Simulation summary

formula  symmetry  theory  result
SnTiCaBaO₆  F4̄3m, #216  LDA  highest zone-centre vibration of the computed cell 827.5 cm⁻¹
BaSrNb2O6  Fm-3m  TM  density of states within about 0.4 eV of the Fermi level 0.255 states/eV per atom
Rb4TeSeS4  Cm  GGA-PBEsol  lowest optical phonon at the zone centre (negative if imaginary) 48.79 cm⁻¹
KRbCs₂Cl₂F₂  P2/m, #10  r²SCAN  mean distance from F to its 6 nearest neighbours 3.195 Å; mean distance from Cl to its 6 nearest neighbours 3.200 Å